DFT results

O_i in a-InGaZnO₄, at a site where it rests at charge 0 as a peroxide ion, with O bonded to Ga at 2.00 Å, Zn at 2.28 Å, and O bonded to Ga at 1.93 Å, Zn at 2.14 Å, In at 2.43 Å; HISS (remark: a learned potential made the glass; not checked against measurements, and a related check on crystals missed; a single hole may be bound too weakly; one site in one model; includes a lasting rearrangement of the glass; a lower form of another sort isn't counted); E_CBM - E(2-/-): 1.95 eV; E(2-/-) - E_VBM: 1.30 eV